Computed values

* OH-terminated α-cristobalite SiO2(101) with 4.9 single Si-OH groups per nm², band of the rock of CH3 bonded to N (mixed with the antisymmetric N-C stretch of CH3 bonded to N; the 3rd highest in wavenumber of 3 such; one mode per cell) at the reacting site after the step O-SiMe3* + Sn(NMe2)4 → O-Sn(NMe2)3* + SiMe3(NMe2) (earlier: SiMe3(NMe2) binds at O-H and loses NMe2 as HNMe2), 1.6 nm² cell: r2SCAN+rVV10 (remark: such values missed their lab check in r2SCAN+rVV10; the product may have lower forms) harmonic wavenumber 1059 cm-1, harmonic wavenumber with D in place of H 828 cm-1